Simulation summary

With r²SCAN, we obtain for an O atom (bonded to 1 In, 1 Ga and 1 Zn; 3.31 Å from the defect) at an O vacancy (charge 0; the missing O was bonded to 1 In and 3 Zn; nearest metals Zn at 1.6 Å, In at 1.6 Å, Zn at 2.3 Å, Zn at 3.0 Å and Zn at 3.1 Å) in underdense amorphous InGaZnO₄ of density 4.75 g/cm³ (remark: such values missed their lab check; a learned potential made the glass; includes a lasting rearrangement of the glass) a ¹⁷O QCC (C_Q) of 4.39 MHz and a η_Q of 0.66. With r2SCAN with semicore states, we obtain for an O atom (bonded to 3 In at 2.05 to 2.08 Å) in amorphous In-Ga-Zn oxide (In:Ga:Zn = 3:1:2) (defect-free, quenched sample 2) (remark: such values missed their lab check; a learned potential made the glass) a ¹⁷O QCC (C_Q) of 4.40 MHz.